Relaxed structures from a DFT study of interstitial H near the interface of SiO2 on Si0.75Ge0.25(110) strained to Si

They can include metastable forms and reference structures, such as a clean host or a free molecule. Learned potentials proposed many of the starting structures, and made any amorphous part.

A periodic cell (Ge24H7O73Si128, charge -1), relaxed in r2SCAN:
232
Lattice="10.8886 0 0 0 11.5491 0 -0.1192 0.8476 31.2664" pbc="T T T"
Si 1.497 4.103 0.532
Si 1.489 0.33 0.609
Si 7.934 2.166 0.618
Si 7.97 6.076 0.621
Si 2.854 6.048 0.659
Si 1.451 7.908 0.664
Si 2.721 9.887 0.699
Si 2.899 2.212 0.757
Si 6.681 4.138 0.829
Si 6.719 8.037 0.839
Si 8.078 9.939 0.808
Si 6.64 0.219 0.864
Si 9.495 2.206 2.443
Si 0.007 0.308 2.499
Si 0.021 4.123 2.45
Si 9.495 6.026 2.456
Ge 0.016 7.951 2.583
Si 9.546 9.926 2.616
Si 4.021 6.049 2.695
Si 3.988 9.907 2.685
Si 5.343 0.254 2.782
Si 4.035 2.185 2.776
Ge 5.396 4.124 2.799
Ge 5.394 7.994 2.784
Si 1.237 0.27 4.536
Si 8.159 2.194 4.454
Si 1.282 4.16 4.485
Si 8.198 6.043 4.484
Si 6.782 0.29 4.613
Ge 2.61 2.199 4.635
Si 6.851 4.129 4.647
Si 2.668 6.045 4.593
Si 1.3 7.942 4.615
Ge 2.645 9.902 4.628
Ge 8.181 9.904 4.593
Si 6.82 7.944 4.662
Si 10.847 0.241 6.501
Ge 9.462 2.167 6.471
Ge -0.025 4.149 6.488
Si 5.469 4.141 6.546
Si 4.078 6.038 6.496
Si 9.491 6.085 6.458
Si 10.859 7.976 6.549
Si 5.456 0.255 6.556
Ge 4.073 2.205 6.574
Si 5.431 7.968 6.563
Si 4.079 9.896 6.556
Si 9.507 9.886 6.572
Ge 8.121 6.057 8.418
Ge 1.339 0.262 8.463
Si 6.787 0.26 8.486
Si 2.698 2.215 8.508
Si 8.122 2.184 8.462
Si 1.329 4.101 8.472
Si 6.771 4.097 8.484
Ge 2.713 6.045 8.465
Si 1.333 7.991 8.475
Si 6.744 8 8.518
Si 2.734 9.87 8.495
Si 8.142 9.892 8.491
Si 4.005 2.196 10.435
Si 9.483 2.18 10.39
Si -0.016 4.079 10.404
Ge 5.414 4.117 10.447
Si 4.072 6.077 10.422
Ge 9.538 6.056 10.397
Si 0.014 8.012 10.431
Si 9.508 9.891 10.408
Si -0.04 11.812 10.432
Ge 5.403 11.81 10.442
Si 5.425 7.98 10.472
Si 4.032 9.857 10.464
Si 8.129 2.183 12.323
Si 1.316 4.09 12.344
Ge 2.675 6.054 12.346
Si 2.679 2.177 12.357
Si 6.775 4.086 12.405
Ge 8.129 6.044 12.384
Si 1.31 8.011 12.406
Si 6.738 7.984 12.43
Si 2.706 9.894 12.414
Ge 8.157 9.89 12.383
Si 1.34 11.798 12.35
Si 6.77 11.825 12.403
Si 4.038 2.159 14.265
Ge 9.52 2.204 14.257
Si 0.011 4.14 14.297
Si 5.417 4.054 14.318
Si 9.529 6.05 14.306
Ge 4.094 6.054 14.328
Ge 0.017 11.769 14.346
Si 5.418 11.824 14.327
Si -0.032 7.967 14.351
Si 5.418 8.026 14.39
Si 4.027 9.916 14.388
Si 9.488 9.853 14.368
Si 1.47 4.063 16.146
Ge 8.069 6.041 16.191
Si 2.827 2.153 16.253
Ge 8.194 2.18 16.274
Si 6.73 4.074 16.258
Si 2.709 6.022 16.256
Si 8.083 9.904 16.254
Si 6.746 11.815 16.273
Si 1.365 11.862 16.325
Ge 1.286 7.963 16.373
Si 6.695 8.013 16.38
Si 2.691 9.915 16.371
Si 0.186 4.188 18.059
Si 9.502 5.926 18.061
Si 9.67 2.316 18.185
Si 5.375 3.976 18.174
Si 4.061 5.94 18.161
Si 9.397 9.979 18.184
Si 5.372 11.884 18.18
Si 3.891 2.155 18.319
Si 5.269 7.932 18.341
Si 10.652 7.968 18.292
Si -0.021 11.807 18.26
Si 4.01 9.986 18.352
O 8.655 2.733 19.424
O 8.57 5.471 19.356
O 6.357 4.022 19.53
O 0.992 4.377 19.503
O 3.121 5.957 19.522
O 8.472 10.161 19.549
O 6.354 11.781 19.523
O 0.839 11.559 19.646
O 3.135 10.253 19.747
O 6.066 7.672 19.792
Si 7.918 4.094 19.919
Si 1.94 5.326 20.412
Si 7.347 10.906 20.436
H 4.225 2.774 20.62
Si 0.346 7.926 20.569
Si 1.806 10.664 20.586
O 1.107 6.56 21.056
O 1.12 9.272 21.057
H 9.92 7.942 21.243
Si 6.074 8.207 21.308
O 6.588 9.743 21.283
O 8.145 4.133 21.504
O 7.99 11.935 21.511
O 2.567 4.447 21.627
Si 3.743 3.338 21.866
O 2.042 11.529 21.932
O 4.6 8.204 22.007
O 6.968 7.244 22.286
O 4.985 4.091 22.612
O 3.184 2.139 22.8
Si 8.684 4.596 22.934
Si 7.645 0.86 23.014
O 9.154 6.157 22.995
O 6.534 2.028 23.079
Si 2.107 1.006 23.184
O 9.953 3.724 23.4
Si 8.089 7.289 23.469
O 0.687 1.677 23.588
Si 4.428 8.329 23.61
Si 6.051 3.46 23.654
O 8.405 8.883 23.657
O 8.998 1.301 23.755
O 6.994 11.175 23.802
O 7.378 4.365 23.891
H 2.627 4.739 23.893
O 3.188 9.273 23.995
Si 10.202 2.3 24.135
O 5.805 8.922 24.242
O 4.108 6.861 24.253
Si 7.208 9.717 24.409
O 2.624 11.762 24.504
O 2.594 4.113 24.622
H 0.356 9.139 24.802
O 0.749 10.013 24.843
O 7.839 6.869 25.042
Si 2.343 10.244 24.981
O 5.247 3.35 25.055
Si 3.83 3.867 25.642
O 10.122 2.546 25.75
Si 3.654 6.738 25.812
O 2.048 7 25.912
O 7.556 9.918 25.979
O 10.313 7.161 26.122
O 9.088 4.894 26.326
Si 8.825 6.487 26.27
O 4.076 5.295 26.405
H 6.727 0.746 26.467
O 2.819 10.011 26.522
O 3.317 2.704 26.624
O 4.429 7.913 26.589
Si 9.465 3.44 26.926
Si 0.816 7.034 26.954
Si 6.758 10.928 26.982
O 5.262 10.385 27.171
Si 4.069 9.33 27.286
O 8.122 2.81 27.595
O 8.151 7.04 27.629
O 1.369 1.305 27.803
O 0.885 5.736 27.886
O 0.99 8.285 27.947
Si 2.644 2.272 28.002
O 10.468 3.572 28.198
O 7.453 10.894 28.444
O 9.848 12.037 28.536
O 9.653 9.435 28.714
O 2.151 3.608 28.785
Si 0.771 4.451 28.834
O 3.867 8.928 28.846
O 3.708 1.455 28.915
O 7.344 4.953 28.9
Si 7.439 3.354 28.962
Si 7.421 6.552 28.978
Si 0.518 12.127 28.964
O 5.924 2.811 29.054
O 5.923 7.17 29.07
Si 0.322 9.187 29.086
O 1.084 10.617 29.142
Si 8.91 10.827 29.088
Si 4.77 8.013 29.84
Si 4.807 2.054 29.933
O 8.296 2.921 30.284
O 8.317 6.966 30.278
O 0.63 1.335 30.395
O 0.508 4.874 30.376
O 3.777 7.004 30.634
O 0.426 8.537 30.56
O 8.849 10.929 30.694
O 5.53 0.898 30.798
H 3.544 10.741 30.825
O 4.029 3.066 30.93
O 5.521 9.015 30.859
H 5.594 5.042 30.973

A periodic cell (Ge24H7O73Si128, charge +1), relaxed in r2SCAN:
232
Lattice="10.8886 0 0 0 11.5491 0 -0.1192 0.8476 31.2664" pbc="T T T"
Si 1.495 0.316 0.624
Si 7.938 2.159 0.632
Si 1.516 4.092 0.563
Si 7.975 6.071 0.64
Si 2.873 6.032 0.682
Si 1.476 7.894 0.653
Si 2.735 9.879 0.708
Si 6.644 0.208 0.837
Si 2.901 2.195 0.778
Si 6.687 4.13 0.839
Si 8.088 9.925 0.811
Si 6.725 8.029 0.861
Si 0.008 0.298 2.508
Si 9.501 2.197 2.454
Si 0.025 4.115 2.465
Si 9.504 6.019 2.469
Ge 0.021 7.946 2.567
Si 9.547 9.92 2.627
Si 4.037 6.04 2.715
Si 3.997 9.899 2.696
Si 5.36 0.238 2.771
Si 4.057 2.171 2.786
Ge 5.409 4.115 2.813
Ge 5.4 7.987 2.803
Si 1.245 0.264 4.543
Si 8.166 2.186 4.465
Si 1.293 4.15 4.495
Si 8.206 6.036 4.498
Si 6.791 0.282 4.613
Ge 2.622 2.19 4.645
Si 2.672 6.039 4.604
Si 1.305 7.937 4.608
Ge 2.65 9.895 4.636
Ge 8.19 9.896 4.606
Si 6.863 4.121 4.66
Si 6.831 7.939 4.678
Si 10.856 0.238 6.51
Ge 9.472 2.161 6.48
Ge -0.015 4.141 6.497
Si 4.085 6.035 6.506
Si 9.503 6.079 6.469
Si -0.021 7.972 6.549
Si 5.462 0.249 6.557
Ge 4.082 2.2 6.592
Si 5.474 4.136 6.556
Si 5.437 7.963 6.574
Si 4.086 9.891 6.564
Si 9.518 9.882 6.582
Ge 8.128 6.053 8.426
Ge 1.349 0.259 8.472
Si 6.795 0.257 8.488
Si 2.705 2.212 8.533
Si 8.129 2.181 8.468
Si 1.339 4.098 8.482
Si 6.779 4.094 8.494
Ge 2.72 6.041 8.475
Si 1.342 7.987 8.478
Si 6.753 7.997 8.527
Si 2.741 9.866 8.502
Si 8.149 9.89 8.499
Si 9.492 2.179 10.395
Si -0.01 4.077 10.411
Si 4.08 6.076 10.432
Ge 9.546 6.053 10.403
Si 0.02 8.01 10.433
Si 9.517 9.891 10.415
Si -0.032 11.812 10.438
Ge 5.409 11.806 10.445
Si 4.016 2.193 10.468
Ge 5.42 4.116 10.46
Si 5.432 7.978 10.481
Si 4.04 9.854 10.47
Si 8.135 2.183 12.324
Si 2.683 2.179 12.399
Si 1.322 4.093 12.353
Si 6.785 4.086 12.415
Ge 8.137 6.045 12.39
Ge 2.679 6.055 12.354
Si 1.312 8.011 12.41
Si 6.747 7.984 12.438
Si 2.711 9.892 12.419
Ge 8.164 9.89 12.387
Si 1.348 11.797 12.36
Si 6.779 11.826 12.402
Si 4.059 2.163 14.311
Ge 9.524 2.208 14.256
Si 0.01 4.144 14.299
Si 5.427 4.064 14.335
Ge 4.102 6.058 14.335
Si 9.532 6.056 14.316
Ge 0.019 11.772 14.349
Si 5.422 11.817 14.326
Si -0.026 7.972 14.357
Si 5.427 8.025 14.397
Si 4.034 9.912 14.391
Si 9.489 9.857 14.375
Si 1.457 4.09 16.158
Ge 8.082 6.051 16.21
Si 2.775 2.158 16.269
Ge 8.204 2.184 16.276
Si 6.749 4.084 16.268
Si 2.729 6.026 16.27
Si 8.084 9.9 16.263
Si 1.349 11.838 16.342
Si 6.759 11.818 16.259
Ge 1.311 7.965 16.367
Si 6.694 8.013 16.393
Si 2.712 9.916 16.38
Si 0.177 4.186 18.064
Si 9.515 5.937 18.071
Si 4.118 2.174 18.216
Si 9.661 2.316 18.188
Si 5.454 4.099 18.234
Si 4.046 5.979 18.199
Si 9.409 9.957 18.176
Si 5.455 11.789 18.215
Si 10.674 7.968 18.261
Si -0.04 11.804 18.267
Si 5.29 7.94 18.367
Si 4.003 9.968 18.381
H 3.207 2.171 19.406
O 8.638 2.744 19.418
O 8.614 5.499 19.395
O 1.029 4.341 19.5
O 6.386 4.1 19.613
O 3.133 5.958 19.584
O 8.512 10.07 19.567
O 0.851 11.589 19.644
O 6.43 11.728 19.551
O 6.09 7.663 19.813
O 3.131 10.27 19.77
Si 7.966 4.121 19.948
Si 1.898 5.356 20.404
Si 0.286 7.94 20.541
Si 7.419 10.841 20.461
Si 1.777 10.653 20.581
O 1.035 6.563 21.036
O 1.082 9.268 21.039
H 9.86 7.959 21.21
Si 6.098 8.188 21.332
O 6.636 9.713 21.328
O 8.245 4.118 21.525
O 8.1 11.869 21.514
O 2.475 4.508 21.685
O 1.991 11.498 21.947
O 4.613 8.214 22.012
O 6.966 7.211 22.321
Si 3.424 3.663 22.611
O 4.987 4.017 22.562
O 3.166 2.1 22.69
Si 7.72 0.826 22.992
O 6.608 2.004 22.981
Si 8.744 4.611 22.955
O 9.187 6.173 23.022
Si 2.095 0.964 23.182
O 10.01 3.753 23.463
Si 8.096 7.285 23.495
O 0.75 1.74 23.648
Si 6.128 3.408 23.575
Si 4.44 8.351 23.613
O 9.051 1.31 23.745
O 8.409 8.877 23.67
O 7.039 11.186 23.814
O 7.398 4.355 23.865
O 3.176 9.256 24.012
Si 10.226 2.309 24.179
O 2.947 4.132 24.246
O 4.132 6.866 24.242
H 2.229 4.782 24.322
O 5.804 8.951 24.256
Si 7.224 9.723 24.427
O 2.686 11.766 24.488
O 0.768 10.097 24.849
H 0.303 9.262 24.922
O 5.3 3.252 24.985
Si 2.367 10.257 25.001
O 7.827 6.85 25.055
Si 3.966 3.808 25.653
O 10.14 2.547 25.784
Si 3.647 6.747 25.786
O 2.023 6.876 25.85
O 7.582 9.911 25.99
O 10.31 7.163 26.101
O 9.1 4.893 26.329
O 4.049 5.256 26.322
Si 8.823 6.488 26.288
H 6.741 0.719 26.521
O 3.213 2.708 26.5
O 2.847 10.023 26.532
O 4.383 7.886 26.614
Si 0.808 7.025 26.936
Si 9.465 3.445 26.96
Si 6.785 10.895 27.023
O 5.292 10.337 27.185
Si 4.072 9.321 27.323
O 8.118 2.813 27.605
O 8.162 7.055 27.64
O 1.362 1.31 27.781
O 0.855 5.749 27.891
O 1.047 8.305 27.868
Si 2.63 2.278 27.964
O 10.474 3.574 28.22
O 7.485 10.837 28.474
O 9.863 12.016 28.553
O 2.174 3.643 28.701
O 9.713 9.414 28.693
O 3.755 1.495 28.81
Si 0.779 4.459 28.845
O 7.377 4.968 28.891
O 3.866 8.914 28.871
O 5.917 2.862 29.043
Si 7.446 3.369 28.981
Si 7.434 6.566 28.997
Si 0.536 12.119 28.964
O 5.928 7.17 29.066
Si 0.387 9.178 29.052
O 1.132 10.617 29.106
Si 8.95 10.785 29.108
Si 4.808 2.072 29.907
Si 4.778 7.998 29.867
O 8.3 2.922 30.291
O 8.325 6.981 30.293
O 0.677 1.334 30.382
O 0.549 4.861 30.385
O 0.515 8.501 30.505
O 3.79 6.978 30.645
O 8.897 10.867 30.711
O 5.541 0.914 30.756
H 3.56 10.754 30.834
O 3.985 3.046 30.895
O 5.527 9.004 30.876
H 5.599 5.025 30.981

A periodic cell (Ge24H7O73Si128, net moment 1 μB), relaxed in r2SCAN:
232
Lattice="10.8886 0 0 0 11.5491 0 -0.1192 0.8476 31.2664" pbc="T T T"
Si 1.506 4.096 0.549
Si 1.495 0.332 0.616
Si 7.934 2.167 0.633
Si 7.969 6.086 0.628
Si 1.464 7.906 0.641
Si 2.859 6.04 0.671
Si 2.726 9.889 0.697
Si 6.63 0.223 0.85
Si 2.903 2.209 0.777
Si 6.685 4.142 0.832
Si 6.712 8.043 0.836
Si 8.073 9.945 0.8
Si 0.005 0.308 2.501
Si 9.495 2.207 2.454
Si 0.018 4.125 2.456
Si 9.496 6.03 2.461
Ge 0.017 7.956 2.562
Si 9.54 9.929 2.614
Si 4.026 6.052 2.705
Si 3.987 9.91 2.687
Si 5.348 0.252 2.78
Si 4.049 2.186 2.789
Ge 5.404 4.129 2.805
Ge 5.394 8 2.787
Si 1.238 0.274 4.538
Si 8.16 2.197 4.462
Si 1.285 4.163 4.488
Si 8.2 6.048 4.489
Si 6.785 0.292 4.613
Ge 2.613 2.203 4.643
Si 2.667 6.051 4.598
Si 1.298 7.947 4.603
Ge 2.644 9.905 4.63
Ge 8.185 9.906 4.596
Si 6.856 4.133 4.654
Si 6.823 7.949 4.665
Si 10.85 0.247 6.504
Ge 9.465 2.172 6.476
Ge -0.022 4.153 6.492
Si 4.079 6.045 6.5
Si 9.495 6.09 6.462
Si 10.862 7.982 6.544
Si 5.457 0.259 6.555
Ge 4.075 2.21 6.588
Si 5.469 4.147 6.551
Si 5.433 7.974 6.565
Si 4.08 9.901 6.557
Si 9.511 9.892 6.575
Ge 8.122 6.063 8.419
Ge 1.343 0.269 8.467
Si 6.789 0.267 8.485
Si 2.7 2.222 8.529
Si 8.124 2.191 8.463
Si 1.333 4.108 8.477
Si 6.773 4.104 8.489
Ge 2.716 6.051 8.469
Si 1.336 7.997 8.472
Si 6.747 8.007 8.519
Si 2.736 9.876 8.496
Si 8.144 9.899 8.492
Si 9.487 2.188 10.39
Si -0.013 4.087 10.406
Si 4.075 6.085 10.426
Ge 9.541 6.062 10.396
Si 0.016 8.019 10.428
Si 9.512 9.9 10.409
Si -0.035 11.82 10.434
Ge 5.404 11.815 10.441
Si 4.011 2.202 10.463
Ge 5.416 4.125 10.456
Si 5.428 7.987 10.474
Si 4.034 9.863 10.465
Si 8.133 2.192 12.319
Si 1.317 4.101 12.349
Ge 2.676 6.064 12.35
Si 2.678 2.187 12.393
Si 6.781 4.094 12.41
Ge 8.134 6.053 12.383
Si 1.307 8.019 12.404
Si 6.743 7.992 12.431
Si 2.707 9.9 12.415
Ge 8.161 9.899 12.382
Si 1.343 11.805 12.356
Si 6.775 11.834 12.398
Si 4.055 2.171 14.304
Ge 9.519 2.216 14.253
Si 5.425 4.072 14.331
Si 0.008 4.151 14.296
Ge 4.099 6.065 14.329
Si 9.528 6.062 14.307
Ge 0.015 11.781 14.347
Si 5.418 11.825 14.32
Si -0.029 7.98 14.353
Si 5.426 8.032 14.392
Si 4.031 9.919 14.388
Si 9.485 9.865 14.371
Si 1.455 4.097 16.155
Ge 8.079 6.053 16.2
Si 2.776 2.166 16.262
Ge 8.201 2.192 16.273
Si 6.739 4.09 16.269
Si 2.728 6.033 16.263
Si 8.08 9.907 16.259
Si 1.35 11.846 16.338
Si 6.755 11.825 16.253
Ge 1.306 7.971 16.362
Si 6.693 8.018 16.387
Si 2.71 9.921 16.378
Si 0.189 4.192 18.075
Si 9.518 5.939 18.058
Si 4.111 2.178 18.215
Si 9.664 2.325 18.185
Si 5.44 4.108 18.239
Si 4.032 5.991 18.202
Si 9.411 9.965 18.17
Si 5.451 11.796 18.21
Si 10.669 7.972 18.254
Si -0.037 11.809 18.267
Si 5.291 7.943 18.366
Si 4.002 9.972 18.382
H 3.187 2.165 19.39
O 8.624 2.754 19.394
O 8.597 5.507 19.362
O 1.046 4.336 19.494
O 6.437 11.735 19.531
O 6.382 4.109 19.602
O 3.095 6 19.557
O 8.519 10.091 19.557
O 0.854 11.581 19.634
O 6.104 7.668 19.796
O 3.128 10.272 19.762
Si 7.961 4.131 19.942
Si 1.914 5.341 20.431
Si 0.281 7.924 20.537
Si 7.423 10.857 20.459
Si 1.776 10.648 20.589
O 1.009 6.545 21.019
O 1.081 9.253 21.013
H 9.844 7.961 21.185
Si 6.113 8.188 21.324
O 6.641 9.718 21.303
O 8.27 4.137 21.502
O 8.093 11.889 21.505
O 2.526 4.516 21.667
O 4.632 8.209 21.997
O 1.975 11.468 21.957
O 6.999 7.217 22.293
O 3.124 2.106 22.584
O 4.983 3.987 22.571
Si 3.387 3.694 22.729
Si 7.721 0.833 23
O 6.64 2.024 23.007
Si 8.741 4.607 22.953
O 9.203 6.168 23.022
Si 2.11 0.987 23.161
O 9.982 3.715 23.448
Si 8.113 7.282 23.487
O 0.74 1.704 23.649
Si 6.11 3.421 23.605
Si 4.45 8.338 23.603
O 8.426 8.877 23.658
O 9.068 1.258 23.754
O 7.39 4.386 23.84
O 7.027 11.171 23.782
O 3.207 9.28 23.973
Si 10.228 2.286 24.176
O 4.126 6.866 24.218
O 5.825 8.93 24.24
O 2.97 4.067 24.259
Si 7.234 9.719 24.411
O 2.713 11.782 24.467
H 0.367 9.237 24.841
O 0.796 10.095 24.825
O 5.363 3.273 25.045
O 7.832 6.863 25.048
Si 2.396 10.271 24.968
H 0.849 4.602 25.427
Si 3.917 3.806 25.558
O 10.107 2.519 25.783
Si 3.628 6.704 25.756
O 2.025 6.969 25.87
O 7.592 9.931 25.973
O 10.302 7.159 26.117
O 9.068 4.887 26.326
O 4.023 5.238 26.316
Si 8.819 6.485 26.28
H 6.672 0.721 26.473
O 3.273 2.691 26.514
O 2.873 10.02 26.501
O 4.396 7.852 26.582
Si 9.466 3.445 26.946
Si 0.813 7.052 26.936
Si 6.771 10.907 26.993
O 5.311 10.287 27.2
Si 4.079 9.278 27.283
O 8.133 2.808 27.623
O 8.151 7.051 27.635
O 1.377 1.331 27.787
Si 2.655 2.301 27.942
O 0.873 5.81 27.942
O 1.008 8.348 27.868
O 10.486 3.604 28.197
O 7.482 10.911 28.445
O 9.869 12.058 28.55
O 2.183 3.656 28.703
O 9.683 9.455 28.709
O 3.74 1.504 28.845
Si 0.794 4.478 28.828
O 3.85 8.884 28.842
O 7.391 4.964 28.924
Si 7.459 3.365 28.988
Si 7.435 6.563 28.992
Si 0.543 12.15 28.96
O 5.933 2.856 29.074
O 5.927 7.157 29.078
Si 0.359 9.209 29.052
O 1.115 10.642 29.132
Si 8.936 10.842 29.093
Si 4.767 7.994 29.846
Si 4.804 2.08 29.917
O 8.312 2.919 30.306
O 8.325 6.995 30.29
O 0.668 1.36 30.389
O 0.542 4.847 30.384
O 0.484 8.525 30.51
O 3.787 6.981 30.65
O 8.866 10.93 30.7
O 5.519 0.918 30.783
H 3.556 10.755 30.827
O 4.001 3.067 30.917
O 5.511 9.01 30.857
H 5.591 5.036 30.982

A periodic cell (Ge24H7O73Si128, net moment 1 μB), relaxed in r2SCAN:
232
Lattice="10.8886 0 0 0 11.5491 0 -0.1192 0.8476 31.2664" pbc="T T T"
Si 1.486 0.322 0.624
Si 7.93 2.167 0.632
Si 1.506 4.1 0.562
Si 7.969 6.077 0.638
Si 2.866 6.039 0.683
Si 1.467 7.901 0.652
Si 2.728 9.886 0.705
Si 6.636 0.215 0.835
Si 2.892 2.202 0.776
Si 6.678 4.137 0.837
Si 8.079 9.932 0.812
Si 6.718 8.035 0.86
Si 9.492 2.203 2.45
Si -0.001 0.304 2.503
Si 0.014 4.12 2.458
Si 9.495 6.025 2.467
Ge 0.013 7.954 2.563
Si 9.538 9.927 2.623
Si 4.029 6.047 2.714
Si 3.989 9.906 2.69
Si 5.352 0.245 2.768
Si 4.048 2.178 2.781
Ge 5.4 4.121 2.811
Ge 5.392 7.995 2.8
Si 1.236 0.272 4.536
Si 8.162 2.191 4.464
Si 1.283 4.16 4.49
Si 8.199 6.045 4.5
Si 6.785 0.29 4.609
Ge 2.612 2.198 4.641
Si 2.664 6.046 4.605
Si 1.294 7.94 4.606
Ge 2.64 9.901 4.63
Ge 8.182 9.902 4.606
Si 6.858 4.127 4.659
Si 6.821 7.943 4.677
Si 10.851 0.243 6.507
Ge 9.469 2.171 6.482
Ge -0.02 4.153 6.497
Si 4.08 6.041 6.502
Si 9.494 6.087 6.466
Si 10.862 7.976 6.545
Si 5.455 0.254 6.556
Ge 4.077 2.209 6.588
Si 5.47 4.145 6.555
Si 5.429 7.969 6.572
Si 4.079 9.897 6.56
Si 9.513 9.888 6.582
Ge 8.122 6.062 8.427
Ge 1.343 0.268 8.469
Si 6.79 0.264 8.486
Si 2.701 2.22 8.531
Si 8.124 2.19 8.47
Si 1.333 4.105 8.479
Si 6.774 4.102 8.49
Ge 2.715 6.049 8.473
Si 1.336 8 8.472
Si 6.747 8.01 8.523
Si 2.738 9.876 8.497
Si 8.148 9.898 8.499
Si 9.491 2.186 10.393
Si -0.012 4.082 10.408
Si 4.079 6.088 10.434
Ge 9.55 6.064 10.405
Si 0.021 8.02 10.432
Si 9.518 9.901 10.41
Si -0.032 11.821 10.436
Ge 5.407 11.815 10.442
Si 4.013 2.2 10.463
Ge 5.414 4.123 10.456
Si 5.429 7.989 10.478
Si 4.036 9.864 10.46
Si 8.135 2.19 12.323
Si 1.321 4.103 12.348
Si 2.682 2.187 12.395
Si 6.783 4.094 12.41
Ge 2.679 6.066 12.356
Ge 8.136 6.054 12.389
Si 1.307 8.019 12.404
Si 6.741 7.991 12.433
Si 2.712 9.894 12.413
Ge 8.161 9.897 12.384
Si 1.35 11.803 12.356
Si 6.775 11.837 12.401
Si 4.061 2.172 14.31
Ge 9.53 2.216 14.254
Si 5.428 4.075 14.33
Si 0.011 4.154 14.293
Ge 4.102 6.068 14.333
Si 9.535 6.065 14.307
Si -0.027 7.984 14.347
Ge 0.022 11.776 14.349
Si 5.42 11.823 14.328
Si 5.425 8.037 14.394
Si 4.029 9.922 14.392
Si 9.487 9.868 14.372
Si 1.457 4.099 16.15
Ge 8.086 6.062 16.205
Si 2.774 2.167 16.268
Ge 8.205 2.192 16.273
Si 6.755 4.094 16.259
Si 2.726 6.035 16.271
Si 8.084 9.909 16.261
Si 1.35 11.846 16.342
Si 6.757 11.824 16.26
Ge 1.31 7.978 16.363
Si 6.696 8.024 16.39
Si 2.714 9.927 16.382
Si 0.177 4.192 18.054
Si 9.518 5.943 18.065
Si 4.119 2.184 18.21
Si 9.665 2.324 18.181
Si 5.456 4.108 18.22
Si 4.047 5.987 18.194
Si 9.412 9.963 18.169
Si 5.451 11.794 18.21
Si 10.676 7.974 18.26
Si -0.039 11.812 18.26
Si 5.291 7.95 18.354
Si 3.999 9.975 18.379
H 3.218 2.185 19.409
O 8.644 2.748 19.42
O 8.621 5.504 19.396
O 1.029 4.353 19.495
O 6.387 4.107 19.604
O 3.152 5.955 19.596
O 8.514 10.079 19.565
O 0.847 11.595 19.645
O 6.422 11.734 19.555
O 6.09 7.67 19.807
O 3.135 10.277 19.781
Si 7.967 4.126 19.937
Si 1.9 5.364 20.396
Si 0.285 7.946 20.535
Si 7.419 10.847 20.453
Si 1.774 10.657 20.576
O 1.043 6.573 21.035
O 1.078 9.275 21.043
H 9.867 7.961 21.222
Si 6.097 8.195 21.321
O 6.641 9.719 21.33
O 8.232 4.123 21.521
O 8.098 11.873 21.513
O 2.463 4.511 21.685
O 1.983 11.501 21.949
O 4.613 8.223 22.008
O 6.96 7.216 22.317
Si 3.417 3.666 22.602
O 4.981 4.02 22.557
O 3.162 2.103 22.692
Si 8.736 4.615 22.946
Si 7.715 0.829 22.988
O 6.601 2.006 22.983
O 9.181 6.175 23.02
Si 2.087 0.967 23.179
O 10.001 3.757 23.457
Si 8.091 7.29 23.487
O 0.744 1.746 23.649
Si 6.122 3.412 23.569
Si 4.439 8.357 23.606
O 9.044 1.314 23.746
O 8.408 8.881 23.666
O 7.035 11.19 23.814
O 7.391 4.359 23.861
O 3.176 9.262 24.009
Si 10.219 2.316 24.176
O 2.941 4.138 24.238
O 4.127 6.871 24.235
H 2.224 4.789 24.309
O 5.801 8.955 24.255
Si 7.222 9.725 24.422
O 2.676 11.77 24.489
O 0.764 10.092 24.849
H 0.311 9.248 24.892
O 5.294 3.261 24.98
O 7.818 6.856 25.049
Si 2.364 10.259 24.997
Si 3.957 3.814 25.645
O 10.132 2.556 25.781
Si 3.638 6.753 25.778
O 2.014 6.886 25.839
O 7.581 9.912 25.985
O 10.301 7.168 26.092
O 9.092 4.9 26.326
O 4.037 5.262 26.314
Si 8.813 6.494 26.283
H 6.739 0.72 26.513
O 3.205 2.711 26.49
O 2.844 10.028 26.527
O 4.376 7.89 26.608
Si 0.8 7.031 26.927
Si 9.457 3.452 26.958
Si 6.784 10.896 27.016
O 5.289 10.339 27.173
Si 4.069 9.324 27.319
O 8.11 2.819 27.601
O 8.153 7.064 27.633
O 1.355 1.315 27.772
O 0.85 5.751 27.874
O 1.039 8.309 27.86
Si 2.623 2.282 27.956
O 10.467 3.582 28.216
O 7.481 10.841 28.467
O 9.857 12.021 28.547
O 2.169 3.65 28.687
O 9.707 9.42 28.687
O 3.751 1.5 28.798
Si 0.775 4.466 28.839
O 7.369 4.975 28.875
O 3.861 8.92 28.864
O 5.905 2.873 29.032
Si 7.435 3.377 28.978
Si 7.424 6.573 28.992
Si 0.382 9.183 29.047
Si 0.531 12.124 28.959
O 5.916 7.174 29.055
O 1.127 10.622 29.092
Si 8.944 10.79 29.106
Si 4.799 2.079 29.901
Si 4.771 8.003 29.865
O 8.289 2.93 30.285
O 8.314 6.989 30.286
O 0.678 1.341 30.373
O 0.549 4.875 30.374
O 0.514 8.505 30.496
O 3.779 6.986 30.638
O 5.536 0.923 30.746
O 8.887 10.872 30.707
H 3.543 10.761 30.821
O 3.969 3.052 30.882
O 5.526 9.009 30.866
H 5.596 5.03 30.973
